First-principles data

product complex of the gas-phase silylation Sn(N(CH3)2)4 + SiH4 → Sn(N(CH3)2)3(SiH3) + HN(CH3)2, in the singlet electronic state / ωB97X-D3(BJ) / Sn-N distance (bond that the reaction breaks) 3.14 Å / Sn-N Mayer bond order (bond that the reaction breaks) 0.06 / H-Si distance (bond that the reaction breaks) 3.49 Å / H-Si Mayer bond order (bond that the reaction breaks) 0.00 / Sn-Si distance (bond that the reaction forms) 2.52 Å / Sn-Si Mayer bond order (bond that the reaction forms) 0.93
first transition state in the aqueous cleavage of the Sn-N bond of SnF3-NHSn(OH)3 (a cluster model of the oxidised surface of a nitride of Sn) by HF2⁻, 3 further explicit waters, etchant at 1 mol/L, a path on which the metal first binds the new group; at this point: Sn-F forms and H transfer / B3LYP-D4/C-PCM / Sn-N distance (bond to the leaving group) 2.114 Å / magnitude of the imaginary frequency 69 cm-1 / Sn-F distance (forming bond) 3.065 Å / angle between the forming bond and the bond to the leaving group 75 degrees
gas-phase protolysis of the tin complex Sn(N(CH3)2)4 by N2H4 to give Sn(N(CH3)2)3(NH2NH) + HN(CH3)2 / ωB97X-D3(BJ) / Sn-N distance (new bond in the first product) 2.02 Å / Sn-N Mayer bond order (new bond in the first product) 0.96 / Hirshfeld charge on the Sn in the first product 0.66 e / H-N distance (new bond in the second product) 1.01 Å / H-N Mayer bond order (new bond in the second product) 0.98